Simulation summary

With vdW-DF3-opt2, we obtain for a (112̄0)-oriented Pt₂Ni₃Sn₄ surface (P3m1) (8.3 Å film) a DOS near EF (about ±0.2 eV) of 0.628 states/eV per atom.

With PET-OMAD-S (machine-learned potential), we obtain for Cu₇PtAu (Imm2) a bulk modulus of 166 GPa.

With MACE-MPA-0 (machine-learned potential), we obtain for La6P5S (C2/m) a formation energy from the elements of -1.73 eV/atom.

Calculations on ZrPt₆Ag (P4/mmm) with DFT (PBEsol) yield a DOS near EF (about ±0.4 eV) of 0.764 states/eV per atom.